## amorphous In-Ga-Zn oxide (In:Ga:Zn = 5:1:6), O atom (bonded to 2 In and 2 Zn at 1.98 to 2.30 Å), defect-free, quenched sample 3
LAK on r2SCAN geometries results
remark: such values missed their lab check; a learned potential made the glass
¹⁷O QCC (C_Q): -2.13 MHz

## unsupported (-111) nanosheet comprising 5 cationic layers of m-ZrO2 (P21/c), H2O adsorbed on both faces, 5 per 44 Å² on each
r2SCAN+rVV10 results
remark: not checked against measurements; some molecules are loosely bound and turn easily; sensitive to the arrangement of H
magnitude of the vacuum-level step across the film: 0.00 eV
ionisation potential shift relative to the clean slab (measured from the bulk valence band maximum, averaged over the two faces): -1.40 eV

## amorphous-phase InGaZnO4, Ga atom (bonded to 5 O; 2.93 Å from the defect) at interstitial H (charge -1; as H on metal; nearest metals Zn at 1.7 Å, Ga at 1.8 Å, Zn at 2.7 Å, Ga at 2.9 Å and Zn at 3.0 Å)
HSE06 on r2SCAN geometries results
remark: such values missed their lab check; a learned potential made the glass; usually not the lowest form at this charge
gallium-71 quadrupolar coupling C_Q: 16.7 MHz

## clean molybdenum (110) surface, reaction MoCl5 → MoCl4* + Cl* at a full inhibitor layer of CF3COOH (bound by CF3COOH → C2OF3* + O* + ½ H2; 3.9 per nm²), surface cell area 1.54 nm², p = 10 Pa
transition-state theory on rev-vdW-DF2//r2SCAN+rVV10 results
remark: not checked against measurements; from a constrained structure, not a true saddle; the inhibitors move aside, over an unknown barrier; with estimated vibrations
kB T² d ln k/dT for the reaction from the adsorbed state at 400 °C: 0.30 eV
log10 of the rate constant from the adsorbed state in s⁻¹ at 400 °C: 9.7
log10 of the forward turnover frequency in s⁻¹ at 400 °C, neglecting the reverse reaction: 0.1

## amorphous Hf2Si2O5N2, reaction Si-O + H2O → Si-OH + H-O of one molecule with one Si-O bond, at one 1.59 Å bond picked as typical, with the attacked Si bonded to 3 O and 1 N, and the leaving O to 2 Si at an angle of 171° to the bond, at the transition state
r2SCAN+rVV10 results
remark: a learned potential made the glass; other bonds change too; the highest of 2 saddles; the attacked bond doesn't fully break; a higher saddle may lie on the way
internuclear distance r between the attacked silicon and the leaving oxygen: 1.77 Å
distance from the molecule-derived O to the attacked Si site: 2.29 Å
distance between the attacking molecule's oxygen and the transferring hydrogen: 3.47 Å
internuclear distance r from the migrating H to the leaving-group O: 0.99 Å

## amorphous In-Ga mixed oxide with a molar In-to-Ga ratio of 3:1, In atom (neighbours O at 2.13, 2.14, 2.16 and 2.18 Å; H at 1.77 Å; nearest metal In at 3.18 Å; 1.77 Å from the defect) at interstitial H (charge -1; as H on metal; nearest metals In at 1.8 Å, In at 2.0 Å, Ga at 3.3 Å, Ga at 3.4 Å and Ga at 3.5 Å)
DFT-r2SCAN results
remark: not checked against measurements; a learned potential made the glass; usually not the lowest form at this charge; includes a lasting rearrangement of the glass; without the cell's charged background, about 0.2 eV higher per unit of positive charge; with the core hole its sign may differ
ΔEB(In 1s, initial state) with respect to the pristine-film In average: 0.03 eV
In 1s BE shift (initial state only, same atom, defective minus pristine): -0.17 eV

## amorphous In-Ga-Zn oxide (In:Ga:Zn = 5:1:3), O atom (of a hydroxyl; neighbours Zn at 1.96 Å (which has 4 O), In at 2.20 Å (6 O), In at 2.63 Å (6 O); H at 0.997 Å; 1.0 Å from the defect) at interstitial H (charge +1; as a hydroxyl; nearest metals Zn at 2.4 Å, In at 2.5 Å, In at 2.8 Å, In at 3.0 Å and In at 3.1 Å), 1 eV broadening, energy scale calibrated to ZnO's measured peak
r2SCAN with a full core hole results
remark: such values missed their lab check; a learned potential made the glass
oxygen K-edge XAS onset (0.25 Mb cross-section threshold): 533.24 eV
centroid energy of the O K-edge absorption spectrum between 528 and 548 eV: 539.33 eV
energy position E_max of the only O K-edge XAS maximum: 538.7 eV

## amorphous In-Ga-Zn oxide (In:Ga:Zn = 1:3:6), O atom (neighbours Ga at 1.84 Å (which has 4 O), Ga at 1.88 Å (4 O), Zn at 1.98 Å (4 O); 3.63 Å from the defect) at an O vacancy (charge 0; the missing O was bonded to 2 Ga and 1 Zn; nearest metals Ga at 1.3 Å, Ga at 1.3 Å, Zn at 3.0 Å, Zn at 3.0 Å and Zn at 3.5 Å), 1 eV broadening, energy scale calibrated to ZnO's measured peak
r2SCAN with half a core hole results
remark: not checked against measurements; a learned potential made the glass; includes a lasting rearrangement of the glass
O K-edge absorption cross section at the 1st of 2 peaks: 1.41 Mb
O K-edge XANES peak height (absolute cross section, 2nd of 2 peaks): 0.53 Mb